{"compound": "SnZnSe2", "system": "atomically thin sheet, at the lattice parameters of SnZnS2", "method": "PBE", "remark": "doubtful", "CBM depth below vacuum [eV]": 3.85}
{"compound": "GeBi2Se2Te2", "system": "atomically thin sheet", "method": "LDA", "remark": "doubtful", "CBM depth below vacuum [eV]": 5.18}
{"compound": "GaSbS3", "system": "atomically thin sheet", "method": "revTPSS", "CBM depth below vacuum [eV]": 4.63}
{"compound": "SnS2", "system": "atomically thin sheet, +1.6% uniaxial strain along the shortest lattice vector", "method": "PBE", "CBM depth below vacuum [eV]": 5.37}
{"compound": "SnSb2Te4", "system": "atomically thin sheet", "method": "PBE+SOC", "CBM depth below vacuum [eV]": 4.34}
{"compound": "NiO8Cl2", "system": "sheet, +1% biaxial strain in its plane", "method": "HSE06", "CBM depth below vacuum [eV]": 4.47}
{"compound": "WSSe", "system": "atomically thin sheet", "method": "SCAN", "remark": "doubtful", "CBM depth below vacuum [eV]": 4.17}
{"compound": "ordered In0.5Ga0.5S0.5Se0.5", "system": "atomically thin sheet", "method": "HSE06@PBE", "CBM depth below vacuum [eV]": 4.24}
{"compound": "Sb2Te3", "system": "atomically thin sheet", "method": "PBE+D3(BJ)", "CBM depth below vacuum [eV]": 4.12}
{"compound": "ordered In0.5Ga0.5Se0.75Te0.25", "system": "atomically thin sheet, +3% in-plane biaxial strain", "method": "HSE06@PBE", "remark": "doubtful", "CBM depth below vacuum [eV]": 4.19}
{"compound": "GeO", "system": "atomically thin sheet", "method": "PW91", "CBM depth below vacuum [eV]": 3.23}
{"compound": "Sb3GaSe4Te2", "system": "atomically thin sheet, +6% in-plane biaxial strain", "method": "RPBE+D3", "remark": "doubtful", "CBM depth below vacuum [eV]": 4.31}
{"compound": "BiScSeTe2", "system": "atomically thin sheet", "method": "AM05", "CBM depth below vacuum [eV]": 4.65}
{"compound": "Ge2PBr", "system": "atomically thin sheet, +2% in-plane biaxial strain", "method": "HSEsol", "CBM depth below vacuum [eV]": 4.32}
{"compound": "CdI2", "system": "atomically thin sheet", "method": "PBEsol", "CBM depth below vacuum [eV]": 3.83}
{"compound": "MoTe2", "system": "atomically thin sheet, +6% in-plane biaxial strain", "method": "PBE", "CBM depth below vacuum [eV]": 4.46}
{"compound": "In4Se3S", "system": "sheet, +1.6% biaxial strain in its plane", "method": "SCAN", "remark": "doubtful", "CBM depth below vacuum [eV]": 4.55}
{"compound": "HfS2", "system": "atomically thin sheet", "method": "PBE", "CBM depth below vacuum [eV]": 5.33}
{"compound": "HfSSe", "system": "atomically thin sheet, uniaxial strain of +1.6% parallel to the shortest primitive vector, no Poisson relaxation", "method": "SCAN", "CBM depth below vacuum [eV]": 5.01}
{"compound": "SnSe", "system": "atomically thin sheet", "method": "RPBE", "remark": "doubtful: it relaxed to a cell whose proportions differ from the given one's by over 8%", "CBM depth below vacuum [eV]": 3.24}
{"compound": "ordered AlSe0.5S0.5", "system": "atomically thin sheet", "method": "PBE+D4", "CBM depth below vacuum [eV]": 3.94}
{"compound": "ScGe2SbS5", "system": "sheet, -1% uniaxial strain along a shortest lattice vector", "method": "r²SCAN", "remark": "doubtful", "CBM depth below vacuum [eV]": 5.58}
{"compound": "GeSe", "system": "sheet, +1.6% biaxial strain in its plane", "method": "HSE06@PBE", "CBM depth below vacuum [eV]": 3.27}
{"compound": "BiSb5Se2Te7", "system": "atomically thin sheet", "method": "BLYP", "remark": "doubtful", "CBM depth below vacuum [eV]": 4.22}
{"compound": "InSbTe3", "system": "atomically thin sheet, +3.2% in-plane biaxial strain", "method": "PBE+D3(BJ)", "remark": "doubtful", "CBM depth below vacuum [eV]": 4.95}
{"compound": "NbWReS6", "system": "sheet", "method": "PBE", "CBM depth below vacuum [eV]": 4.43}
{"compound": "Sc2Sb2SeS3Te2", "system": "sheet", "method": "PBEsol", "remark": "doubtful", "CBM depth below vacuum [eV]": 4.67}
{"compound": "TiSn2S3Se3", "system": "atomically thin sheet, -1% uniaxial strain along the shortest lattice vector", "method": "HSE06", "remark": "doubtful", "CBM depth below vacuum [eV]": 5.73}
{"compound": "GaS", "system": "atomically thin sheet, -0.75% in-plane uniaxial strain perpendicular to the shortest lattice vector", "method": "PBE", "CBM depth below vacuum [eV]": 3.59}
{"compound": "ordered W0.5Mo0.5Se2", "system": "atomically thin sheet", "method": "PBE", "CBM depth below vacuum [eV]": 3.73}
{"compound": "ordered AsSbSe0.5S1.5Te", "system": "atomically thin sheet", "method": "HSE06", "remark": "doubtful", "CBM depth below vacuum [eV]": 4.77}
{"compound": "CaHI", "system": "atomically thin sheet, at the lattice parameters of CaHBr", "method": "PBEsol", "CBM depth below vacuum [eV]": 2.76}